Computed values

- TaIrNi (P6₃/mmc, #194): PET-OMat-S (machine-learned potential) isotropic shear modulus μ (Hill approximation) 83.17 GPa, Hill-averaged Young's modulus 225.7 GPa, C11 403.3 GPa, C12 280.0 GPa, C13 124.7 GPa, C33 504.2 GPa
- K2AuBrCl3 (Amm2): DFT (PBEsol) isotropic shear modulus μ (Hill approximation) 7.32 GPa, Hill-averaged Young's modulus 18.58 GPa, maximum zone-centre phonon frequency ω_max of the modelled cell 266.7 cm^-1, E_mix (ref. K₂AuBr₄ and K₂AuCl₄, both P4/mmm) 0.120 meV atom⁻¹, ν (Hill average) 0.270, longitudinal sound velocity v_l (polycrystalline) 2.516 km s⁻¹
- In2Te5(I) (Cc): rVV10 isotropic shear modulus μ (Hill approximation) 9.28 GPa, Hill-averaged Young's modulus 24.24 GPa, ν (Hill average) 0.307
- MgScPtRh (F4̄3m, #216): PET-OMAD-S (machine-learned potential) isotropic shear modulus μ (Hill approximation) 36.11 GPa, Hill-averaged Young's modulus 99.59 GPa, C11 152.4 GPa, C12 129.9 GPa, C44 74.71 GPa, ν (Hill average) 0.379
- Fe₂CoPd₂Ni (P4mm, #99): EAM (force field) isotropic shear modulus μ (Hill approximation) 55.02 GPa, Hill-averaged Young's modulus 148.9 GPa, C11 246.3 GPa, C12 105.3 GPa, C13 156.7 GPa, C33 193.2 GPa
- MgY₂SnO₆ (R3̄, #148): SevenNet-0 (machine-learned potential) isotropic shear modulus μ (Hill approximation) 57.47 GPa, Hill-averaged Young's modulus 144.8 GPa, C11 223.9 GPa, C12 101.0 GPa, C13 46.83 GPa, C33 126.4 GPa
- In₄GaAs₄Sb (R3m, #160): SevenNet-l3i5 (machine-learned potential) isotropic shear modulus μ (Hill approximation) 19.48 GPa, Hill-averaged Young's modulus 51.18 GPa, C11 72.58 GPa, C12 32.51 GPa, C13 29.75 GPa, C33 82.44 GPa
- PoSe2 (C2/m): rVV10 isotropic shear modulus μ (Hill approximation) 18.64 GPa, Hill-averaged Young's modulus 47.46 GPa, ν (Hill average) 0.273
- Mg₆LaSc (P4/mmm, #123): PET-OMat-S (machine-learned potential) isotropic shear modulus μ (Hill approximation) 25.03 GPa, Hill-averaged Young's modulus 61.24 GPa, C11 82.02 GPa, C12 2.07 GPa, C13 27.65 GPa, C33 53.17 GPa
- ScNi₄Cu (F4̄3m, #216): MACE-MPA-0 (machine-learned potential) isotropic shear modulus μ (Hill approximation) 68.58 GPa, Hill-averaged Young's modulus 179.2 GPa, C11 228.1 GPa, C12 117.0 GPa, C44 78.93 GPa, ν (Hill average) 0.306
- AlSbSiS (P3m1, #156): rev-vdW-DF2 isotropic shear modulus μ (Hill approximation) 17.15 GPa, Hill-averaged Young's modulus 43.05 GPa, C11 99.46 GPa, C12 23.31 GPa, C13 12.40 GPa
- W₃TiCN₃ (P4mm, #99): PET-OMAD-S (machine-learned potential) isotropic shear modulus μ (Hill approximation) 123.8 GPa, Hill-averaged Young's modulus 324.2 GPa, C11 588.6 GPa, C12 352.4 GPa, C13 142.1 GPa, C33 323.5 GPa
- Nd3BaN (Pm-3m): PET-OMat-S (machine-learned potential) isotropic shear modulus μ (Hill approximation) 14.78 GPa, Hill-averaged Young's modulus 39.52 GPa, C11 55.82 GPa, C12 32.82 GPa, C44 17.48 GPa, ν (Hill average) 0.337
- K₂Na₂ZrS₃Se (Cm, #8): PET-OMat-S (machine-learned potential) isotropic shear modulus μ (Hill approximation) 5.61 GPa, Hill-averaged Young's modulus 15.01 GPa, ν (Hill average) 0.339, longitudinal sound velocity v_l (polycrystalline) 3.393 km s⁻¹, shear sound speed (polycrystalline) 1.675 km s⁻¹, Θ_D (elastic) 169.4 K
- Ta₂Mo₂CN (Imm2, #44): PET-OMat-S (machine-learned potential) isotropic shear modulus μ (Hill approximation) 95.56 GPa, Hill-averaged Young's modulus 251.0 GPa, ν (Hill average) 0.313, longitudinal sound velocity v_l (polycrystalline) 5.355 km s⁻¹, shear sound speed (polycrystalline) 2.792 km s⁻¹, Θ_D (elastic) 394.6 K
- TaMo₇ (P4/mmm, #123): MACE-MPA-0 (machine-learned potential) isotropic shear modulus μ (Hill approximation) 109.2 GPa, Hill-averaged Young's modulus 292.9 GPa, C11 440.2 GPa, C12 281.4 GPa, C13 201.2 GPa, C33 533.0 GPa
- Al5P3AsSb (R3m): PET-MAD-S 1.6 (machine-learned potential) isotropic shear modulus μ (Hill approximation) 39.70 GPa, Hill-averaged Young's modulus 100.2 GPa, C11 126.7 GPa, C12 43.72 GPa, C13 36.12 GPa, C33 147.6 GPa
- LiAg2NbS4 (P-42m): DFT (PBEsol) isotropic shear modulus μ (Hill approximation) 10.82 GPa, Hill-averaged Young's modulus 27.68 GPa, C11 66.91 GPa, C12 9.52 GPa, C13 4.02 GPa, C33 32.15 GPa
- CaYSbS (R3m, #160): PET-OMAD-S (machine-learned potential) isotropic shear modulus μ (Hill approximation) 34.72 GPa, Hill-averaged Young's modulus 86.43 GPa, C11 95.77 GPa, C12 30.61 GPa, C13 40.54 GPa, C33 93.55 GPa
- BiGeSbSe₄ (R3m, #160): DFT-LDA isotropic shear modulus μ (Hill approximation) 31.39 GPa, Hill-averaged Young's modulus 77.38 GPa, C11 101.8 GPa, C12 28.10 GPa, C13 30.89 GPa
- TaNb2Bi3 (I41md): DFT (PBEsol) isotropic shear modulus μ (Hill approximation) 51.07 GPa, Hill-averaged Young's modulus 134.6 GPa, C11 175.5 GPa, C12 132.7 GPa, C13 92.10 GPa, C33 146.1 GPa
- NaHSe (R3̄m, #166): DFT (PBEsol) isotropic shear modulus μ (Hill approximation) 8.54 GPa, Hill-averaged Young's modulus 22.54 GPa, C11 33.20 GPa, C12 20.89 GPa, C13 11.36 GPa
- SnGe8Pb3 (Pmm2): PET-MAD-S 1.6 (machine-learned potential) isotropic shear modulus μ (Hill approximation) 21.29 GPa, Hill-averaged Young's modulus 55.98 GPa, ν (Hill average) 0.315, longitudinal sound velocity v_l (polycrystalline) 3.500 km s⁻¹, shear sound speed (polycrystalline) 1.821 km s⁻¹, Θ_D (elastic) 198.7 K
- VRuGa (I4mm, #107): MACE-MPA-0 (machine-learned potential) isotropic shear modulus μ (Hill approximation) 67.48 GPa, Hill-averaged Young's modulus 182.0 GPa, C11 233.3 GPa, C12 178.7 GPa, C13 177.8 GPa, C33 271.2 GPa
- ZrZn₆ (Fm3̄m, #225): MACE-MPA-0 (machine-learned potential) isotropic shear modulus μ (Hill approximation) 32.32 GPa, Hill-averaged Young's modulus 85.05 GPa, C11 106.6 GPa, C12 62.12 GPa, C44 41.53 GPa, ν (Hill average) 0.316
- PbGeO4 (P21/c): MACE-MPA-0 (machine-learned potential) isotropic shear modulus μ (Hill approximation) 70.34 GPa, Hill-averaged Young's modulus 184.9 GPa, maximum zone-centre phonon frequency ω_max of the modelled cell 646.2 cm^-1, ν (Hill average) 0.314, longitudinal sound velocity v_l (polycrystalline) 5.503 km s⁻¹, shear sound speed (polycrystalline) 2.863 km s⁻¹
- Na₃VS₃Se (R3m, #160): DFT (PBEsol) isotropic shear modulus μ (Hill approximation) 3.54 GPa, Hill-averaged Young's modulus 9.40 GPa, C11 14.63 GPa, C12 5.96 GPa, C13 7.91 GPa
- GeHfO3 (P21/m): r2SCAN meta-GGA isotropic shear modulus μ (Hill approximation) 53.25 GPa, Hill-averaged Young's modulus 135.0 GPa, ν (Hill average) 0.268, longitudinal sound velocity v_l (polycrystalline) 4.756 km s⁻¹, shear sound speed (polycrystalline) 2.679 km s⁻¹
- Ag2LaYSe4 (P2/m): MACE-MPA-0 (machine-learned potential) isotropic shear modulus μ (Hill approximation) 14.05 GPa, Hill-averaged Young's modulus 38.55 GPa, ν (Hill average) 0.372, longitudinal sound velocity v_l (polycrystalline) 3.345 km s⁻¹, shear sound speed (polycrystalline) 1.512 km s⁻¹, Θ_D (elastic) 172.1 K
- NaAgZnSnS4 (I-4): B3LYP isotropic shear modulus μ (Hill approximation) 16.84 GPa, Hill-averaged Young's modulus 44.73 GPa, maximum zone-centre phonon frequency ω_max of the modelled cell 328.5 cm^-1, E_mix (ref. Ag₂ZnSnS₄ and Na₂ZnSnS₄, both I4̄2m) -3.854 meV atom⁻¹, ν (Hill average) 0.328
- MoTa₂VC₂ (Pm, #6): PET-OMAD-S (machine-learned potential) isotropic shear modulus μ (Hill approximation) 124.7 GPa, Hill-averaged Young's modulus 318.9 GPa, ν (Hill average) 0.279, longitudinal sound velocity v_l (polycrystalline) 5.872 km s⁻¹, shear sound speed (polycrystalline) 3.251 km s⁻¹, Θ_D (elastic) 464.6 K
- CaScCu₂Ga₂ (P3̄m1, #164): MACE-MPA-0 (machine-learned potential) isotropic shear modulus μ (Hill approximation) 34.76 GPa, Hill-averaged Young's modulus 85.84 GPa, C11 136.9 GPa, C12 44.85 GPa, C13 23.88 GPa, C33 65.77 GPa